Computed values

At the DFT-LDA level, InSb2Te (P4/mmm) shows a shear modulus of 22 GPa and a Young's modulus of 58 GPa. According to r²SCAN+rVV10, WNi₈ (I4/mmm) has a shear modulus of 104 GPa and a Young's modulus of 275 GPa.